Computed values

With r²SCAN+rVV10, we obtain for 2H-MoTe2 (P63/mmc) with F on 6.25% of the Te sites (1.6×10²¹ cm⁻³) (bulk layered crystal, periodic array of neutral dopants, at the undoped r2SCAN+rVV10 lattice, site symmetry 3m) (remark: not checked against measurements; another form is close in energy, and other methods may prefer it) a mean nearest-neighbour distance of fluorine of 2.260 Å, an off-centre displacement of fluorine of 0.25 Å, a magnetic moment per dopant atom of 0.84 Bohr magnetons, an avg. NN bond length of the replaced host atom (undoped) of 2.722 Å, a mean lattice strain Δa/a on cell relaxation of -0.786 % and a stress-free strain along c of 0.270 %.